Calculated properties

Crystal & Symmetry & Case & Functional & Ge–Zn nearest-neighbour bond length for charge -1 [angstrom] & Magnitude of the Ge displacement from its lattice site for defect charge -1 [angstrom] & Ge–Zn nearest-neighbour bond length for charge -2 [angstrom] & Magnitude of the Ge displacement from its lattice site for defect charge -2 [angstrom] \\
\hline
Zn₄SeS₃ & P-43m & Ge substitutional on S, ordered alloy & DFT-HSE06 & 2.37 & 0.02 & 2.32 & 0.02 \\